DFT results

r2SCAN molecular dynamics run on clean Pt(111) surface, one impact of a neutral 14.3 eV Xe atom, polar angle of incidence 45°, impact parameters of 0.94 Å and 1.90 Å with respect to two first-layer Pt atoms, surface temperature 0 K (remark: one trajectory, not a mean) finished: kinetic energy of the retained atoms at the end of the 338 fs run = 2.45 eV, net potential energy gained by the end of the 338 fs simulation = 1.64 eV, time-integrated power lost through damping to the surrounding solid at the end of the 338 fs trajectory = 2.65 eV
r2SCAN molecular dynamics run on HfO2(-111) (monoclinic, clean surface), one impact of a neutral 15 eV Ar atom, incident along the normal, aimed at a point 0.1 Å from the highest atom, which is O, on a line that passes 0.10 Å from O at the top and 1.82 Å from Hf 0.9 Å below the top, slab at 0 K (remark: one trajectory, not a mean) finished: kinetic energy of the retained atoms at the end of the 229 fs run = 5.66 eV, net potential energy gained by the end of the 229 fs simulation = 6.79 eV, time-integrated power lost through damping to the surrounding solid at the end of the 229 fs trajectory = 1.56 eV